Computed values

compound & case & theory & remark & formation energy of the O-deficient interface from the stoichiometric one, referenced to O$_{2}$ at 0 K without correction [eV per O removed] \\
\hline
ferroelectric Pca2_1 HfO$_{2}$(001) film sandwiched between Mo(110) electrodes under short-circuit conditions & 8 cation planes thick, bcc Mo strained to fit the film, abrupt single-domain model, polarization counted from cubic fluorite, with 1/2 O removed for each outermost cation at its top interface, polarized away from the top interface & LDA on r²SCAN+rVV10 geometries & not checked against measurements; includes any change in the interface's reconstruction & 4.71 \\
ferroelectric Pca2_1 HfO$_{2}$(001) film sandwiched between W(110) electrodes under short-circuit conditions & 8 cation planes thick, bcc W strained to fit the film, abrupt single-domain model, polarization counted from cubic fluorite, with 1/2 O removed for each outermost cation at its top interface, polarized away from the top interface & PBEsol with a finer k-mesh on r²SCAN+rVV10 geometries & not checked against measurements; includes any change in the interface's reconstruction & 4.20 \\